crystal, symmetry, case, theory, remark, result, observed
Cu3In, I4/mmm, -, r2SCAN meta-GGA, -, density of states within about 0.2 eV of the Fermi level 0.261 states/eV per atom, -
Ba2CN2BrI, Cm, "neutral Ba vacancy (site 2 of 2), 28-atom cell", DFT (PBEsol), -, net spin moment of the cell 0.001 μB; largest spin moment on one atom 0.127 μB, -
PtBi2, P-3m1, -, HSE06 hybrid DFT, -, density of states within about 0.4 eV of the Fermi level 0.492 states/eV per atom, -
CrI3 (chromium(III) iodide), -, "Mn_Cr defect in a sheet, substitution level 1/8", mBEEF, -, net spin moment of the cell 25 μB; largest spin moment on one atom 4.153 μB, -
SrMg2Rh, Cmcm, "(001) surface, 16.0 Å film", r2SCAN meta-GGA, -, mean distance to the nearest neighbour 2.799 Å; distance between the film's outermost nuclei 14.89 Å; shortest distance between two atoms 2.667 Å, -
AsB2Nb5, Fmmm, "neutral V_As defect, 32-atom host supercell, chemical potentials taken from the elemental phases", DFT (PBEsol), -, formation energy 5.33 eV, -
Zn2SiO4, I-42d, "Be substituting for Si, 1 in 6", r²SCAN+rVV10, -, computed widest gap near the Fermi level 2.822 eV; computed gap between filled and empty levels 0.333 eV, "undoped Zn2SiO4 (willemite, R-3): band gap = 5.4 eV"
(001)-oriented AsGaMg surface, C2, film 22.5 angstroms in thickness, HISS+SOC, -, ionization energy 3.71 eV, -
MoSe4Ta, Pmma, "isolated sheet, 1L", rVV10, -, density of states within about 0.2 eV of the Fermi level 0.627 states/eV per atom, -
IrNaS2, R-3m, -, r2SCAN meta-GGA, -, lattice constant a 3.645 Å; lattice constant c 18.51 Å, -
FeF3 (iron trifluoride), I41/amd, "Pb_Fe defect, substitution level 1/8", HSE12s, -, computed widest gap near the Fermi level 2.634 eV; computed gap between filled and empty levels 1.476 eV; net spin moment of the cell 4 μB; largest spin moment on one atom 4.379 μB, -
La3STe2, P-3m1, "neutral La_i defect, 24-atom simulation cell", N12, -, density of states within about 0.4 eV of the Fermi level 0.869 states/eV per atom, -
GaPt12Ti2Zn, I4/mmm, -, SevenNet-l3i5 (machine-learned potential), -, formation energy -0.68 eV/atom, -
BiInSb2Se6, Cm, -, HSE06+D3, -, computed band gap 1.05 eV, -
(110)-oriented CaGa2Ni surface, Cmcm, film 3.7 angstroms in thickness, SG4, doubtful, density of states within about 0.2 eV of the Fermi level 0.586 states/eV per atom, -
Fe5MnNi6, C2/m, -, GAM, -, density of states within about 0.4 eV of the Fermi level 0.746 states/eV per atom; spin polarisation near the Fermi level -59.84 %; largest spin moment on one atom 3.344 μB, -
CuGaO6Sn2, R3, -, HSE06 hybrid DFT, -, density of states within about 0.4 eV of the Fermi level 0.190 states/eV per atom, -
ordered Zn0.2Cd0.4Hg0.4Se0.4Te0.6, Cm, -, HSE06 hybrid DFT, -, volume 31.5 Å³/atom, -
cubic BaFeO3, Pm-3m, "Cl_O defect, substitution level 1/24", DFT-LDA, -, density of states within about 0.4 eV of the Fermi level 0.314 states/eV per atom; spin polarisation near the Fermi level -35.85 %, -
NbSnY, P4/nmm, "neutral Y_i defect, 24-atom simulation cell", HSE06 hybrid DFT, -, density of states within about 0.4 eV of the Fermi level 0.517 states/eV per atom, -
Co7Ga2Sc3, C2/m, "Ni_Co defect (6-fold site), substitution level 1/21", r2SCAN meta-GGA, -, density of states within about 0.4 eV of the Fermi level 0.774 states/eV per atom; spin polarisation near the Fermi level -43.88 %; net spin moment of the cell 26.45 μB; largest spin moment on one atom 1.771 μB, -
C4OTi5, R-3m, "neutral V_C defect (site 2 of 2), 40-atom simulation cell", HSE06 hybrid DFT, -, density of states within about 0.4 eV of the Fermi level 0.245 states/eV per atom, -
ClPrTe, P4/nmm, -, MS0, -, volume 27.7 Å³/atom, -
Ge2Pd3Pt, C2/c, "Sb_Ge defect, substitution level 1/8", DFT (PBEsol), -, substitution energy 0.50 eV, -
La4YSe5, I4/m, "(001) surface, 6.0 Å film", HSE12s, doubtful: it includes the strain energy of another functional's geometry, surface energy 0.44 J/m2, -
(001)-oriented Al8Au surface, I4/mmm, film 4.0 angstroms in thickness, HSE06 hybrid DFT, -, density of states within about 0.2 eV of the Fermi level 0.359 states/eV per atom, -
(110)-oriented Co4MnPd surface, P2/m, film 6.6 angstroms in thickness, r2SCAN meta-GGA, -, density of states within about 0.2 eV of the Fermi level 0.678 states/eV per atom; spin polarisation near the Fermi level -57.08 %; largest spin moment on one atom 4.132 μB, -
Rh5Ni, -, "(110) film, about 8 Å thick ({100} on the underlying cubic axes), with Co for the outermost Ni", DFT (PBEsol), -, net magnetic moment 0.34 μB/atom, -
(11-20)-oriented SbTeY2 surface, R-3m, film 8.6 angstroms in thickness, HSE06 hybrid DFT, doubtful: it includes the strain energy of another functional's geometry, surface energy 0.93 J/m2, -
BaCa3Se4, P4/mmm, "(110) surface, 6.1 Å film", HSEsol, -, computed smallest direct gap 3.030 eV, -
SZr3, Cmcm, "Cl_S defect, substitution level 1/6", MS-PBEl, -, density of states within about 0.4 eV of the Fermi level 0.699 states/eV per atom, -
LaPdSn, Pnma, "Ba_La defect, substitution level 1/8", r2SCAN meta-GGA, -, density of states within about 0.4 eV of the Fermi level 0.659 states/eV per atom, -